Simulation summary

With vdW-DF2, we obtain for a neutral Ga vacancy in YPt9Ga2 [P4/mmm] (24-atom cell, from the pure elements) (remark: doubtful: it includes the strain energy of another functional's geometry) a formation energy of 0.66 eV.